Simulation summary

r²SCAN run on Ga6AgPd2 (C2/m, monoclinic) finished: CIE L* = 84, a* = -1, b* (CIELAB color) = -2, chroma in the CIE L*a*b* colour space = 2
r2SCAN+rVV10 run on Tb3SiBr3 (I4132, cubic) finished: CIE L* = 56, a* = 0.00, b* (CIELAB color) = 9, chroma in the CIE L*a*b* colour space = 9
r²SCAN run on GdLaS2 (R-3m, rhombohedral) finished: CIE L* = 74, a* = 12, b* (CIELAB color) = 23, chroma in the CIE L*a*b* colour space = 25
r²SCAN run on AlGaCa (Pnma, orthorhombic) finished: CIE L* = 81, a* = -2, b* (CIELAB color) = -4, chroma in the CIE L*a*b* colour space = 4